{"formula": "elemental rhodium", "sg": "Fm-3m, No. 225", "case": "[100] tensile test at a constant confining pressure of 4 GPa, other stresses relaxed, stress and strain measured from the hydrostatically compressed state", "xc": "RPBE", "remark": "past the first instability in r2SCAN", "true tensile stress (at 27.5% tensile strain) [GPa]": 35.0, "true tensile stress (at 30% tensile strain) [GPa]": 35.4, "true tensile stress (at 32.5% tensile strain) [GPa]": 35.4, "true tensile stress (at 35% tensile strain) [GPa]": 35.1, "true tensile stress (at 37.5% tensile strain) [GPa]": 34.6}
{"formula": "a-InGaZnO (In:Ga:Zn = 1:1:2)", "case": "O atom (neighbours Zn at 2.03 Å (which has 3 O), In at 2.11 Å (4 O), In at 2.19 Å (6 O), In at 2.25 Å (6 O); 2.56 Å from the defect) at interstitial H (charge -1; as H on metal; nearest metals Zn at 1.7 Å, In at 2.0 Å, Zn at 2.5 Å, Ga at 3.1 Å and Zn at 3.1 Å)", "xc": "r2SCAN meta-GGA", "remark": "not checked against measurements; a learned potential made the glass; usually not the lowest form at this charge; without the cell's charged background, about 0.2 eV higher per unit of positive charge; with the core hole its sign may differ", "initial-state O 1s binding-energy shift (relative to its element's mean in the defect-free film) [eV]": -0.04, "initial-state O 1s binding-energy shift (relative to the same atom without the defect) [eV]": -0.64}
{"formula": "a free-standing (-111) film of 6 cation layers cut from monoclinic (P21/c) Hf0.5Zr0.5O2", "case": "Hf and Zr in alternate planes, bare, doped with 1 Sr for Hf and 1 O vacancy per 44 Å² cell, dopants in the middle layers", "xc": "one-shot HSE06 on r²SCAN+rVV10 orbitals and geometries", "remark": "not checked against measurements; the k-mesh can miss a band edge", "ionisation energy (face with the higher vacuum level) [eV]": 7.60, "ionisation energy (face with the lower vacuum level) [eV]": 7.48, "electron affinity (face with the higher vacuum level) [eV]": 2.85, "electron affinity (face with the lower vacuum level) [eV]": 2.74, "calculated band gap (counting any surface states) [eV]": 4.7}
{"formula": "SrHfO3 in its perovskite form", "case": "(111) film at 0% biaxial strain, space group Pnma, pseudocubic axes a ≤ b ≤ c", "xc": "DFT (PBEsol)", "remark": "the same calculation in PBEsol on the r2SCAN+rVV10 structure missed its lab check", "optical permittivity along a": 4.42, "optical permittivity along b": 4.45, "optical permittivity along c": 4.45}